First-principles data

Formula & Space group & System & Method & Interatomic distance of the most elongated In-Bi neighbor pair at 0% applied shear strain [angstrom] & Interatomic distance of the most elongated In-Bi neighbor pair at 1.4% applied shear strain [angstrom] & Interatomic distance of the most elongated In-Bi neighbor pair at 3.5% applied shear strain [angstrom] & Interatomic distance of the most elongated In-Bi neighbor pair at 7% applied shear strain [angstrom] & Interatomic distance of the most elongated In-Bi neighbor pair at 10.5% applied shear strain [angstrom] & Interatomic distance of the most elongated In-Bi neighbor pair at 14% applied shear strain [angstrom] \\
\hline
InP (indium(III) phosphide) & F$\bar{4}$3m & ordered substitutional alloy with Bi occupying 1/8 of the P sites, neutral In$_8$P$_7$Bi supercell, space group F$\bar{4}$3m, (111)[11$\bar{2}$] shear, all other stress components relaxed & r²SCAN & 2.770 & 2.772 & 2.775 & 2.781 & 2.787 & 2.792 \\